DFT results

Task: estimate the DFT (PBEsol) result for neutral antisite Te on the In sublattice (site 1 of 3) in ordered In₀.₅Ga₀.₅Te (Pm, no. 6) (24 atoms/cell).
Answer: mean outward relaxation of the nearest neighbours around the defect 0.061 Å and maximum atomic displacement in the host lattice 0.090 Å

Task: estimate the DFT (PBEsol) result for a neutral N vacancy defect (next to 1 In and 5 Sc) in ordered Sc₀.₈In₀.₂N (I4/m, no. 87) (30 atoms/cell).
Answer: mean outward relaxation of the nearest neighbours around the defect 0.057 Å and maximum atomic displacement in the host lattice 0.264 Å

Q: What does PBE+D3(BJ) give for a neutral S vacancy defect (site 3 of 4) in ordered W₀.₇₅Mo₀.₂₅S₂ (Imm2, no. 44) (24 atoms/cell)?
A: The mean outward relaxation of the nearest neighbours around the defect is -0.044 Å and the maximum atomic displacement in the host lattice is 0.052 Å.

Task: estimate the PBE+D3(BJ) result for a neutral Se vacancy defect in 2H-WSe₂ (24 atoms/cell).
Answer: mean outward relaxation of the nearest neighbours around the defect -0.079 Å and maximum atomic displacement in the host lattice 0.098 Å

Q: What does DFT (PBEsol) give for neutral antisite Sb on the Te sublattice (site 1 of 4) in ordered Sn₀.₅Ge₀.₅Sb₂Te₄ (P1̄, no. 2) (28 atoms/cell)?
A: The mean outward relaxation of the nearest neighbours around the defect is -0.060 Å and the maximum atomic displacement in the host lattice is 0.104 Å.

Task: estimate the DFT (PBEsol) result for a neutral N vacancy defect (site 1 of 6) in gallium aluminum nitride Ga₅AlN₆ (Cm, no. 8) (36 atoms/cell).
Answer: mean outward relaxation of the nearest neighbours around the defect -0.038 Å and maximum atomic displacement in the host lattice 0.111 Å

Q: What does DFT (r2SCAN) give for a neutral Hf vacancy defect in hafnium titanium nitride Hf₂Ti₅N₇ (P1̄, no. 2) (28 atoms/cell)?
A: The mean outward relaxation of the nearest neighbours around the defect is 0.070 Å and the maximum atomic displacement in the host lattice is 0.196 Å.

Q: What does DFT (r2SCAN) give for a neutral As vacancy defect (site 6 of 7) in gallium aluminum arsenide Ga₄Al₃As₇ (R3m, no. 160) (56 atoms/cell)?
A: The mean outward relaxation of the nearest neighbours around the defect is -0.206 Å and the maximum atomic displacement in the host lattice is 0.455 Å.

Q: What does DFT (PBE) give for a neutral S vacancy defect (site 1 of 2) in potassium sulfide KS (P6̄2m, no. 189) (36 atoms/cell)?
A: The mean outward relaxation of the nearest neighbours around the defect is -0.874 Å and the maximum atomic displacement in the host lattice is 0.874 Å.

Task: estimate the DFT (PBE) result for a neutral N vacancy (next to 3 Al and 1 Sc) in ScAlN2 (Pmn21) (32-atom cell).
Answer: mean outward relaxation of the nearest neighbours around the defect 0.003 Å and maximum atomic displacement in the host lattice 0.129 Å

Q: What does DFT (PBE) give for a neutral O vacancy (site 4 of 4) in Li2Co3NbO8 (P63mc) (28-atom cell)?
A: The mean outward relaxation of the nearest neighbours around the defect is 0.071 Å and the maximum atomic displacement in the host lattice is 0.320 Å.

Task: estimate the DFT (PBEsol) result for a neutral Ge-on-Si antisite (site 5 of 12) in SnGe3Si12 (P1) (32-atom cell).
Answer: mean outward relaxation of the nearest neighbours around the defect 0.036 Å and maximum atomic displacement in the host lattice 0.039 Å

Q: What does r2SCAN+rVV10 give for a neutral O vacancy defect (site 1 of 3) in chromium oxide CrO₃ (Ama2, no. 40) (32 atoms/cell)?
A: The mean outward relaxation of the nearest neighbours around the defect is 1.240 Å and the maximum atomic displacement in the host lattice is 1.264 Å.

Q: What does DFT (PBE) give for neutral antisite Sn on the Si sublattice (site 11 of 11) in ordered Sn₀.₁₈₇₅Ge₀.₁₂₅Si₀.₆₈₇₅ (Cm, no. 8) (48 atoms/cell)?
A: The mean outward relaxation of the nearest neighbours around the defect is 0.173 Å and the maximum atomic displacement in the host lattice is 0.192 Å.

Task: estimate the DFT (PBEsol) result for a neutral Cd vacancy defect (site 4 of 5) in ordered Cd₀.₅Zn₀.₅S₀.₂Te₀.₈ (P1, no. 1) (40 atoms/cell).
Answer: mean outward relaxation of the nearest neighbours around the defect -0.272 Å and maximum atomic displacement in the host lattice 0.343 Å

Task: estimate the DFT (r2SCAN) result for neutral antisite Ge on the Cu sublattice in stannite Cu₂CdGeSe₄ (32 atoms/cell).
Answer: mean outward relaxation of the nearest neighbours around the defect 0.253 Å and maximum atomic displacement in the host lattice 0.260 Å

Q: What does DFT (PBEsol) give for a neutral O vacancy defect (site 3 of 4) in ordered Ge₀.₅Si₀.₅O₂ (P2₁, no. 4) (24 atoms/cell)?
A: The mean outward relaxation of the nearest neighbours around the defect is -0.307 Å and the maximum atomic displacement in the host lattice is 0.842 Å.

Task: estimate the DFT (PBEsol) result for a neutral O vacancy in NaOH (Pbcm) (24-atom cell).
Answer: mean outward relaxation of the nearest neighbours around the defect -1.096 Å and maximum atomic displacement in the host lattice 1.105 Å

Task: estimate the DFT (PBEsol) result for a neutral Zn-on-Be antisite (site 2 of 2) in Be3ZnO4 (I-42m) (under +0.5% of biaxial strain in the (001) plane, 32-atom cell).
Answer: mean outward relaxation of the nearest neighbours around the defect 0.220 Å and maximum atomic displacement in the host lattice 0.223 Å

Task: estimate the DFT (LDA) result for a neutral Si vacancy defect (10-fold site) in tantalum silicide Ta₅Si₃ (Fmmm, no. 69) (32 atoms/cell).
Answer: mean outward relaxation of the nearest neighbours around the defect -0.018 Å and maximum atomic displacement in the host lattice 0.058 Å

Q: What does DFT (PBE) give for a neutral Ti vacancy defect (6-fold site) in TiO₂(B) (36 atoms/cell)?
A: The mean outward relaxation of the nearest neighbours around the defect is 0.168 Å and the maximum atomic displacement in the host lattice is 0.383 Å.

Task: estimate the DFT (PBEsol) result for a neutral Ca vacancy defect (10-fold site) in calcium indium arsenide Ca₃In₂As₄ (Pnnm, no. 58) (36 atoms/cell).
Answer: mean outward relaxation of the nearest neighbours around the defect -0.012 Å and maximum atomic displacement in the host lattice 0.268 Å

Task: estimate the DFT (PBEsol) result for neutral antisite Ga on the In sublattice (site 3 of 7) in ordered In₀.₈₇₅Ga₀.₁₂₅As₀.₁₂₅Sb₀.₈₇₅ (P1, no. 1) (32 atoms/cell).
Answer: mean outward relaxation of the nearest neighbours around the defect -0.122 Å and maximum atomic displacement in the host lattice 0.173 Å

Task: estimate the DFT (PBE) result for neutral antisite Ti on the Sn sublattice in Ti₂CSn MAX phase (32 atoms/cell).
Answer: mean outward relaxation of the nearest neighbours around the defect -0.003 Å and maximum atomic displacement in the host lattice 0.038 Å

Task: estimate the DFT (PBE) result for a neutral Zr vacancy defect in rock-salt ZrC (32 atoms/cell).
Answer: mean outward relaxation of the nearest neighbours around the defect 0.105 Å and maximum atomic displacement in the host lattice 0.105 Å

Task: estimate the DFT (PBE) result for a neutral O vacancy (site 2 of 2) in Li2TaNbO6 (R3) (40-atom cell).
Answer: mean outward relaxation of the nearest neighbours around the defect 0.057 Å and maximum atomic displacement in the host lattice 0.141 Å

Q: What does DFT (PBE) give for a neutral Se vacancy defect (site 3 of 5) in ordered Mg₀.₂Cd₀.₈Se (Cm, no. 8) (30 atoms/cell)?
A: The mean outward relaxation of the nearest neighbours around the defect is -0.320 Å and the maximum atomic displacement in the host lattice is 0.679 Å.

Task: estimate the DFT (PBEsol) result for a neutral Se vacancy defect in PbSnSSe (R3m, no. 160) (28 atoms/cell).
Answer: mean outward relaxation of the nearest neighbours around the defect -0.099 Å and maximum atomic displacement in the host lattice 0.263 Å

Q: What does DFT (r2SCAN) give for neutral antisite Sr on the Pd sublattice in strontium palladium oxide SrPd₃O₄ (Pm3̄n, no. 223) (32 atoms/cell)?
A: The mean outward relaxation of the nearest neighbours around the defect is 0.237 Å and the maximum atomic displacement in the host lattice is 0.237 Å.

Task: estimate the DFT (PBEsol) result for a neutral Si vacancy in Hf3Si3N8 (R3) (28-atom cell).
Answer: mean outward relaxation of the nearest neighbours around the defect 0.378 Å and maximum atomic displacement in the host lattice 0.619 Å

Q: What does DFT (PBEsol) give for a neutral O vacancy defect (next to 2 Sn) in barium titanium tin oxide Ba₂TiSnO₆ (Amm2, no. 38) (30 atoms/cell)?
A: The mean outward relaxation of the nearest neighbours around the defect is -0.094 Å and the maximum atomic displacement in the host lattice is 0.191 Å.

Task: estimate the DFT (PBE) result for a neutral Pb vacancy (next to 5 S and 1 Se) in Pb3S2Se (I4/mmm) (30-atom cell).
Answer: mean outward relaxation of the nearest neighbours around the defect 0.131 Å and maximum atomic displacement in the host lattice 0.172 Å